Computed values

With HSE06 hybrid DFT, we obtain for S substituting for O (next to 2 Ca and 2 Sn) in CaSnO3 (Pnma) (1 in 24) a lattice parameter along the a axis of 5.662 Å, a b of 8.102 Å, a lattice parameter c of 5.551 Å, a ⟨d⟩ from the doped site to its 4 NNs of 2.496 Å and a volumetric strain based on volume per atom of 3.257 %.